First-principles data

Calculations on an O vacancy near the interface of amorphous Al2O3 on ZnO(11-20) (2.3 Å into the ZnO from interface 1, total charge +2, reaction: H in the O vacancy + H on a nearby anion → the vacancy + H2) with r2SCAN + transition-state theory with a kT/h prefactor (remark: one path at one site in one model; the H2 is bound to the site; not checked against measurements) yield a log₁₀ of the forward reaction rate (s⁻¹) including zero-point energy at 125 °C of 0.3 and a log₁₀ of the forward reaction rate (s⁻¹) including zero-point energy at 400 °C of 5.7. Calculations on the band of the Si-N stretch of NH2 bonded to Si (2 modes per cell) at the reacting site after the step N-H* + Hf(NMe2)4 → N-Hf(NMe2)3* + HNMe2 on amorphous Si3N4 with 4.3 NH2 and 4.3 NH per nm² (1.2 nm² cell) with rev-vdW-DF2 (remark: one small patch, and a learned potential made the glass; the product may have lower forms) yield an average length of the stretching bonds of 1.736 Å. With rev-vdW-DF2, we obtain for an ordered monolayer of the phosphonic acid C6H7O3P (R-PO(OH)2 → RPO3H* + ½ H2, R = phenyl) on bare WC(0001), ending in W (packing density 4.55 molecules/nm², 2 per supercell) (remark: this kind of calculation missed its lab check; such tilts were far too large) an average tail tilt angle from the surface normal of 3 deg. With RPBE + transition-state theory with r2SCAN vibrations, we obtain for Al3Hf in I4/mmm (stoichiometric crystal, D022 structure) (remark: the same calculation in r2SCAN missed its lab check on diffusion in compounds; a lower path may exist) an E$_a$ of Hf net-transport diffusivity (not tracer) at 300 °C, ⊥ c of 3.28 eV, a log10[D_Hf (cm² s⁻¹)] for net mass transport, not tracer diffusion, at 100 °C, ⊥ c of -47.3, a log10[D_Hf (cm² s⁻¹)] for net mass transport, not tracer diffusion, at 300 °C, ⊥ c of -31.9 and a log10[D_Hf (cm² s⁻¹)] for net mass transport, not tracer diffusion, at 400 °C, ⊥ c of -27.6. With binary-encounter-Bethe (BEB) theory on G0W0 levels//ωB97X-D3(BJ), we obtain for gaseous SiCl3(NHMe) (name: trichloro(methylamino)silane) (remark: not checked against measurements) a total cross section for ionization by electron impact at 100 eV of 17.4 Å², a total cross section for ionization by electron impact at 200 eV of 13.5 Å², a total cross section for ionization by electron impact at 500 eV of 7.77 Å² and a total cross section for ionization by electron impact at 1000 eV of 4.67 Å². Calculations on the homogeneous gas reaction CrO$_2$Cl$_2$ + BCl$_3$ → CrO(BCl$_2$O)Cl$_3$ (addition route) with ωB97M-V//ωB97X-D3(BJ) (remark: not checked against measurements; part of the path wasn't followed, so the barrier may be higher) yield an enthalpy change at 298 K from the separated reactants to the singlet activated complex of step 2 of 2 of 62.8 kJ/mol. With r2SCAN meta-GGA, we obtain for aluminum at the coincidence interface joining Ru(0001) to β-Si$_3$N$_4$(0001) (one solute per 1.58 nm² of interface, lattice-matched at 25:3 surface cells with a 30° twist, mismatch strain of 2.6% and 2.6% taken up by Si$_3$N$_4$) (remark: this method missed its lab check; an idealized interface, with no sites tried inside the Si3N4; the fracture surfaces are metastable; includes a transfer of charge that parted faces wouldn't have) a solute-induced change in the work of separation per solute atom in the Rice-Wang model, solute on the Si$_3$N$_4$ side after fracture (negative = embrittling) of 0.26 eV and a ΔW$_{sep}$ (solute on the Si$_3$N$_4$ fracture surface) of 0.03 J m-2. With RPBE ΔSCF on r2SCAN+rVV10 geometries, we obtain for a surface Mo atom (bonded to 10 Mo, and to C of the adsorbate; level with the adsorbate-free surface's top heavy atom; one of 3 alike) beside intact adsorbed Mo(C6H6)2 on bare Mo(110) slab (surface concentration Γ = 0.89 nm⁻²) (remark: its lab check passed, but had no case like this; partly dissociated, with a bond stretched by over 18%) a Mo 3d5/2 core-level binding energy (CLBE, Fermi-level reference, aligned to one measured peak) of 227.76 eV and a ΔBE(Mo 3d5/2) vs. the substrate peak of -0.14 eV. Calculations on the aqueous oxidation of the Ge-Ge bond of GeH(GeH3)2-GeH3 (a cluster model of germanium) by H2SO5 (3 further explicit waters, etchant at 1 mol/L, its parts already together, one-step oxidation) with r2SCAN-D4/SMD//B3LYP-D4 (remark: this method missed its lab check; B3LYP-D4 and ωB97M-V disagree, so the saddle may be misplaced; ωB97M-V's barriers for Ge and SiGe are far above those from measured etch rates) yield a free energy of activation ΔG$_{act}$ (25 °C, max. rise from reactants or any prior minimum) of 83.2 kJ/mol and a log10 of the Eyring rate constant per bond (s⁻¹) at 25 °C and 1 M preassociated etchant of -1.8. Calculations on SiH$_2$Cl$_2$ adsorbed on the Si-precovered (13.7 nm⁻²), Co/Si-terminated (100) surface of CoSi (surface cell area 1.17 nm²) with rev-vdW-DF2 yield a q$_{Bader}$(ads) of -0.08 e, a change in work function due to adsorption of 0.31 eV and a harmonic ν$_{max}$ of the adsorbate of 2201 1/cm. With PW6B95-D3(BJ)//ωB97X-D3(BJ), we obtain for the protolytic ligand substitution of TaBr$_5$(g) with (CH$_3$)$_3$CNH$_2$(g) that produces Ta((CH$_3$)$_3$CNH)Br$_4$(g) and releases HBr(g) (remark: the same calculation in ωB97M-V missed its lab check on transition metals' reaction enthalpies) an enthalpy of reaction at 298 K of 14.3 kJ/mol. With r2SCAN+rVV10, we obtain for the etch step (*O)2Si(OH)2 + HF(g) + H2O(g) → (*O)SiF(OH)2 + *OH + H2O(g) (HF breaking the Si-O back bond, with H2O as the proton's relay) on a-SiO$_2$, surface OH number density = 4.1 per nm² (initial Si site coordination: 4 O at 1.60/1.63/1.64/1.64 Å, A$_{cell}$ = 1.45 nm²) (remark: this method missed its lab check on barriers; a better way to the gas may need less; one patch of a glass that a learned potential made; one site of one small amorphous model; the surface is metastable, as it has a lower form) an overall barrier height with desorption, max(E$_j$ − E$_i$) for state j after state i of 0.83 eV. With HSE06 hybrid DFT, we obtain for silver incorporated on the silicon sublattice (AgSi) in zinc blende silicon carbide (3C polytype, charge +1, spin 1, about C3v symmetry, nucleus: C with 3 Si at 1.85 to 1.88 Å and 1 Ag at 2.13 Å, with the most spin, mean of 3 alike) a ¹³C hyperfine tensor eigenvalue with the smallest absolute value of -0.35 MHz, a ¹³C hyperfine tensor eigenvalue with the second-largest absolute value of 2.21 MHz, a principal ¹³C hyperfine coupling constant of largest magnitude of 58.0 MHz and a part of the ¹³C hyperfine constant a$_{iso}$ due to core-electron spin polarization of -23.4 MHz. With transition-state theory on PBEsol with r2SCAN+rVV10's prefactor, we obtain for an isolated W adatom on W(110) with 0.25 ML of Mo substituted into the surface layer (remark: not checked against measurements; the added element's arrangement is assumed) a site-to-site jump frequency per path along the easiest direction at 25 °C of 0.00019 s⁻¹, a site-to-site jump frequency per path along the easiest direction at 100 °C of 0.31 s⁻¹, a site-to-site jump frequency per path along the easiest direction at 250 °C of 1400 s⁻¹ and a site-to-site jump frequency per path along the easiest direction at 400 °C of 150000 s⁻¹. With RPBE on rescaled r2SCAN geometries, we obtain for interstitial Cl in Mo2C in Pbcn (under 1 bar each of HCl and H2, if no compound forms) (remark: not checked against measurements; the lowest interstitial has a host atom off its site, which may take a high barrier to reach; in the undisturbed crystal it would dissolve less, bind to vacancies more strongly and perhaps move faster) a log₁₀ c$_{eq}$ (dissolved Cl atoms per host atom, T = 100 °C) of -90.2, a log₁₀ c$_{eq}$ (dissolved Cl atoms per host atom, T = 400 °C) of -52.5 and a log₁₀ c$_{eq}$ (dissolved Cl atoms per host atom, T = 800 °C) of -34.9. With HSE06-D3(BJ)//r2SCAN+rVV10, we obtain for the reaction N-AlMeCl* + H → N-AlMe* + HCl (ligand's removal by a hydrogen atom; following N-H* + AlMe2Cl → N-AlMeCl* + CH4; the grafted Al is bonded to one N and one NH2 of the surface) on AlN (10$\bar{1}$0) facet with one Al–NH$_2$ bond per top Al and one N–H bond per top N (0.93 nm² supercell) a theoretical band gap of the thin slab before the reaction step (surface states included) of 4.93 eV, a vacuum-aligned highest occupied eigenvalue of the initial slab of -6.43 eV, an energy of the slab's lowest unoccupied state relative to the vacuum level before reaction of -1.50 eV, a theoretical final-state band gap E$_g$ of the thin slab (with surface states, without any gas-phase product) of 1.90 eV, a vacuum-referenced highest occupied level of the reacted slab once any volatile product has desorbed of -3.51 eV and a vacuum-referenced LUMO level of the slab after the step and desorption of any gaseous product of -1.61 eV. Calculations on RuF5* → RuF4* + F* on Ru/Si-terminated RuSi(110) (CsCl-type) with 10.3 H per nm² already adsorbed (cell cross-section 0.97 nm^2) with harmonic transition-state theory on rev-vdW-DF2 (remark: this method missed its lab check on clean surfaces' barriers; the barrier may be far too high, as the path may not begin at the reactant's lowest pose; the layer rearranges into a higher form than its reference, and a lower one may exist; the barrier may be far too high, as the top wasn't joined to the reactant; no saddle, as the path falls straight to the products; may be too fast, as any rise to the separated fragments isn't counted) yield a log10 γ (reaction probability per gas-phase collision with the surface, no blocking by the layer, 300 °C) of 0.0. Calculations on a Mo atom (in F5Mo; bonded to 5 F, and to Pt of the surface) of the adsorbed product of the step MoF6 → MoF5* + F* on bare Pt(111) slab (surface concentration Γ = 0.94 nm⁻²) with r2SCAN ΔSCF on r2SCAN+rVV10 geometries (remark: its lab check passed, but had no case like this; the program warned about the relaxation's electronic state; its calibration, in a metal, may not carry over; the product may have lower forms; less sure for a transition metal in a compound) yield a Mo 3d5/2 core-level binding energy (CLBE, Fermi-level reference, aligned to one measured peak) of 231.28 eV. With RPBE on PBEsol geometries, we obtain for interstitial F at the 1/2⟨111⟩ screw dislocation in Ta in Im-3m (Burgers vector 1/2⟨111⟩, line along ⟨111⟩, one defect per 8.5 Å of line) (remark: the same calculation in r2SCAN missed its lab check) a defect–dislocation interaction energy, with attraction counted as positive of 0.18 eV. Calculations on the gas-phase ion-pair formation e⁻ + SbCl3(PMe3) → SbCl2(PMe3)⁺ + Cl⁻ + e⁻ with ωB97M-V//ωB97X-D3(BJ) (remark: not checked against measurements) yield a thermochemical threshold at 0 K of 5.54 eV. Calculations on an F atom (bonded to C; one of 6 alike) of intact adsorbed hexafluoroacetylacetone (enol) on fluorinated ($\bar{1}$11) face of monoclinic-phase HfO$_2$ carrying 18.3 fluorine atoms per square nanometer (surface concentration Γ = 0.76 nm⁻²) with PBEsol ΔSCF on r2SCAN+rVV10 geometries (remark: not checked against measurements; the surface is metastable, as it has a lower form; a bond of the surface opens) yield a core-level F 1s binding-energy shift relative to F bonded to C in gaseous Hhfac, a mean over 6 such atoms of -0.16 eV. With LC-ωPBE-D3(BJ)/SMD//B3LYP-D4, we obtain for neutral Si–O bond hydrolysis in Si(OH)$_2$F–OSiH$_3$ (SiO$_2$ cluster model) in water (extra explicit H2O: 2, medium: pure water, mechanism: associative) (remark: this method missed its lab check) a ΔG$_{RC}$ relative to isolated reactants (T = 25 °C) of 10.7 kJ/mol, a Gibbs free energy change at 25 °C from the separated reactants to transition state 1 (Si-O bond-forming step) of 43.6 kJ/mol, a relative Gibbs energy of intermediate 1 (adduct, 25 °C, separated reactants = 0) of 37.7 kJ/mol, a Gibbs free energy change from the separated reactants to the second intermediate, an adduct, at 25 °C of 61.3 kJ/mol, a Gibbs energy ΔG at 25 °C of the third intermediate (an adduct) referenced to infinitely separated reactants of 51.1 kJ/mol and a TS4 Gibbs energy ΔG referenced to the separate reactants at 25 °C (Si–O bond rupture) of 54.5 kJ/mol. Calculations on the band of the antisymmetric Hf-N stretch of N bonded to two C and Hf (mixed with the rock of CH3 bonded to C; rock of CH3 bonded to N; one mode per cell) at the reacting site after the step N-H* + Hf(NEtMe)4 → N-Hf(NEtMe)3* + HNEtMe on Si(100)-(2×1), with one NH2 and one H on each dimer, and every NH2 on the same side of the row (1.2 nm² cell) with r2SCAN+rVV10 (remark: the product may have lower forms) yield an ω$_{harm}$ of 568 1/cm and a harmonic wavenumber with deuterium substituted for hydrogen of 490 1/cm. Calculations on a heterobilayer of SnSSe over SnSe$_2$, stacked AbC BaC, with atomic planes S, Sn, Se from the bottom up in the upper layer (stacking written from the bottom layer up, anion sites capitalized, lattice mismatch fully accommodated by strain) with HSE06-D3(BJ) on r2SCAN+rVV10 geometries (remark: not checked against measurements; sensitive to the layer spacing, which this method didn't relax) yield a stacking energy ΔE$_{stack}$ relative to the AbC AcB registry of -4.52 meV per unit cell.